Computed values

- Zr2FeCu [P4/mmm, No. 123]: DFT-r2SCAN ε2 at 0.5 eV excluding the intraband (Drude) term 58, ε2 at 0.75 eV excluding the intraband (Drude) term 36, ε2 at 1 eV excluding the intraband (Drude) term 30, ε2 at 1.25 eV excluding the intraband (Drude) term 22, ε2 at 1.5 eV excluding the intraband (Drude) term 19, ε2 at 2 eV excluding the intraband (Drude) term 18
- Ba2YPd3Sb4 [P-4m2]: r²SCAN+rVV10 Sb 5s orbital occupancy per atom 1.7, EF-referenced center of mass of the occupied Sb 5s partial DOS -9.35 eV, Sb 5p orbital occupancy per atom 3.9, EF-referenced center of mass of the occupied Sb 5p partial DOS -2.71 eV